Simulation summary

Crystal  Space group  System  Method  Remark  Result
BaPd8P2  C2/m  -  DFT (PBEsol)  -  bulk modulus 145 GPa
(110) Co3GaAl2 surface  P4/mmm  6.0 Å film  r2SCAN meta-GGA  doubtful: it includes the strain energy of another functional's geometry  surface energy 2.2 J/m2
(10-10) Ta2Ni3Zn surface  P63/mmc  4.2 Å film  DFT (PBEsol)  -  work function 4.3 eV
InAl3N3P  Pm  neutral P-on-N antisite (site 3 of 3), 32-atom cell, from the pure elements  SevenNet-l3i5 (machine-learned potential)  -  formation energy 1.9 eV